TaPd2Ni (P4/mmm), -2.4% biaxial strain in the (001) plane / HSE03 / calculated band gap: 0.0 eV
PbSi3C3Sn (Pm), +1% biaxial strain parallel to (001) / r2SCAN / calculated band gap: 0.0 eV
SrMgCu2 intermetallic (R-3m) / HISS / calculated band gap: 0.0 eV
In4As3Sb (R3m), -1% biaxial strain in the (0001) plane / r2SCAN+SOC / calculated band gap: 0.0 eV
Si2C3 (C2/m) / GFN1-xTB (tight binding) / calculated band gap: 1.3 eV
Ba2AlTaO6 (Fm-3m), at 2 GPa / LDA / calculated band gap: 3.7 eV
ordered Si0.5Ge0.5O2 (P1) / r2SCAN / calculated band gap: 5.4 eV
Y2CN2O2 (P6_3/mmc) / HSE06 / calculated band gap: 5.2 eV